[LAK on r2SCAN geometries] amorphous In-Ga-Zn oxide (In:Ga:Zn = 2:3:1), O atom (bonded to 1 In and 2 Ga; 3.51 Å from the defect) at interstitial H (charge +1; as a hydroxyl; nearest metals Ga at 2.3 Å, Ga at 2.5 Å, Ga at 2.5 Å, Ga at 2.9 Å and Zn at 3.0 Å) (remark: such values missed their lab check; a learned potential made the glass; includes a lasting rearrangement of the glass): quadrupole coupling C_Q of ¹⁷O = 4.77 MHz
[DD-PBE0 on HSE06 geometries] sapphire (Al2O3), Mg(Al)-C(Al), charge -1, spin 1/2, about C1 symmetry, nucleus: Mg with 6 O at 1.94 to 2.10 Å, part of the defect, 2.96 Å from the atom with the most spin: quadrupole coupling eQVzz/h of ²⁵Mg = 7.03 MHz, net spin on the atom (in its Voronoi cell) = 0.002 electrons
[r2SCAN] monoclinic HfO2 [P21/c], In on Hf's site next to S on O's site, in its lowest form at each charge (remark: not checked against measurements): relaxation volume (charge -1, Fermi level at the valence band top) = 9.2 Å³, relaxation volume (charge -1, Fermi level at the conduction band bottom) = 8.3 Å³, slope of the formation energy with tensile biaxial strain in the (001) plane (charge -1, Fermi level at the valence band top) = -309 meV/%, slope of the formation energy with tensile strain under uniaxial stress along [100] (charge -1, Fermi level at the valence band top) = -75 meV/%
[ωB97X-D3(BJ)] gas-phase protolysis Rh(C2H4)2(acac) + HBr → Rh(C2H4)2Br + Hacac, Hacac: acetylacetone (enol), acac: acetylacetonate: activation entropy at 298 K and 1 bar (from separated reactants, singlet path) = -139.8 J/(mol K), zero-point contribution to the activation enthalpy (from separated reactants, singlet path) = -0.4 kJ/mol